DFT results

m-ZrO$_{2}$ (111) slab in vacuum (P21/c, 5 cation layers), 3 NH$_{3}$ adsorbed on each surface per 49 Å² cell; r²SCAN+rVV10 (remark: not checked against measurements); effective coordination number in cation layer 1 (counted from the surface, mean of both faces) 6.3; effective coordination number in cation layer 2 (counted from the surface, mean of both faces) 6.7; effective coordination number in cation layer 3 (counted from the surface, mean of both faces) 6.7
the gas-phase dissociative electron attachment e⁻ + SnH3(NMe2) → SnH3⁻ + NMe2; r²SCAN-D4//ωB97X-D3(BJ) (remark: not checked against measurements); thermochemical threshold energy at 0 K 0.41 eV